[r²SCAN+rVV10] BaPdCl4 in Pbcn: decomposition energy per Cl2 released = 2.14 eV per molecule, first-step weight loss due to Cl2 release = 18.4 %
[r²SCAN+rVV10] Na2PdCl6 in P21/c, monoclinic: decomposition energy per Cl2 released = 1.20 eV per molecule, first-step weight loss due to Cl2 release = 19.4 %
[rev-vdW-DF2] HgCl2 in Pnma, orthorhombic, species: Cl2: decomposition energy per Cl2 released = 1.83 eV per molecule, first-step weight loss due to Cl2 release = 13.1 %